MACE-MPA-0 (machine-learned potential) run on Mn2Pt3Ni3 intermetallic [P4mm], uniaxial ε_[100] = +3%, ε_⊥ = 0 finished: strain energy per atom = 10.74 meV atom⁻¹, axial stress under uniaxial loading (tensile positive) = 8.201 GPa
PET-MAD-S 1.6+D3(BJ) (machine-learned potential) run on ordered Hf0.25Zr0.75O2 [Amm2], -3% equibiaxial strain in (001) finished: strain energy per atom = 38.33 meV atom⁻¹, mean biaxial stress (tension positive) = -19.18 GPa
MACE-MPA-0 (machine-learned potential) run on rutile ruthenium dioxide, +2.4% equibiaxial strain in (001), other strain components zero finished: strain energy per atom = 17.31 meV atom⁻¹, mean biaxial stress (tension positive) = 10.19 GPa
DFT-PBE run on Al2InGaO6 (aluminum indium gallium oxide) [R3], +2% equibiaxial strain in (0001) finished: strain energy per atom = 10.65 meV atom⁻¹, mean biaxial stress (tension positive) = 8.592 GPa
MEAM (force field) run on NiFe intermetallic [R-3m], uniaxial ε_[11-20] = +2%, ε_⊥ = 0 finished: strain energy per atom = 4.041 meV atom⁻¹, axial stress under uniaxial loading (tensile positive) = 5.417 GPa
PET-OMat-S (machine-learned potential) run on TaNbCo3Ga [P-6m2], -1.6% uniaxial strain along [0001] finished: strain energy per atom = 2.627 meV atom⁻¹, axial stress under uniaxial loading (tensile positive) = -4.045 GPa
DFT-PBEsol run on RbKAs2F12 [P-1], +0.8% equibiaxial strain in (001) finished: strain energy per atom = 0.193 meV atom⁻¹, mean biaxial stress (tension positive) = 0.200 GPa
DFT-PBE run on LuYO3 (lutetium yttrium oxide) [P3m1], +0.5% strain applied along the [11-20] axis finished: strain energy per atom = 0.073 meV atom⁻¹, axial stress under uniaxial loading (tensile positive) = 0.329 GPa
AIREBO (force field) run on C [Fd-3m], +1.5% biaxial strain in the (001) plane finished: strain energy per atom = 9.103 meV atom⁻¹, mean biaxial stress (tension positive) = 16.64 GPa
DFT-PBE run on Al3P2As [P3m1], -1.5% strain applied along the [0001] axis finished: strain energy per atom = 2.158 meV atom⁻¹, axial stress under uniaxial loading (tensile positive) = -2.076 GPa
DFT-PBEsol run on In2GeHfO7 [Cm], +1.5% equibiaxial strain in (001) finished: strain energy per atom = 3.656 meV atom⁻¹, mean biaxial stress (tension positive) = 2.946 GPa
SevenNet-l3i5 (machine-learned potential) run on ordered AlAs0.5Sb0.5 [P-4m2], +1% equibiaxial strain in (001) finished: strain energy per atom = 1.208 meV atom⁻¹, mean biaxial stress (tension positive) = 0.703 GPa
BLYP+D3 run on Zn5C2Te [P-62m], -2% equibiaxial strain in (0001) finished: strain energy per atom = 8.102 meV atom⁻¹, mean biaxial stress (tension positive) = -3.731 GPa
SCAN run on CsCl-type silver fluoride, +2% equibiaxial strain in (001) finished: strain energy per atom = 3.185 meV atom⁻¹, mean biaxial stress (tension positive) = 2.544 GPa
GFN1-xTB (tight binding) run on ordered Ge0.3Si0.7 [R3m], -0.8% equibiaxial strain in (010) finished: strain energy per atom = 1.521 meV atom⁻¹, mean biaxial stress (tension positive) = -1.326 GPa
SevenNet-l3i5 (machine-learned potential) run on MnFe2PdNi2 [Cm], +1.2% biaxial strain in the (001) plane finished: strain energy per atom = 2.181 meV atom⁻¹, mean biaxial stress (tension positive) = 2.278 GPa